{"formula": "MgCdZnSe3", "sg": "Cm", "xc": "r²SCAN", "electron effective mass m* [m_e]": 0.15}
{"formula": "Cs4Cu4TeSe3", "sg": "Cm", "xc": "GGA-PBEsol", "formation energy per atom [eV per atom]": -0.6}
{"formula": "MoRuAl", "sg": "I4mm", "xc": "HSE", "theoretical bandgap energy [eV]": 0.0}
{"formula": "Sr3SSe2", "sg": "P-3m1", "case": "at 2 GPa", "xc": "r2SCAN+D3(BJ)", "theoretical bandgap energy [eV]": 2.6}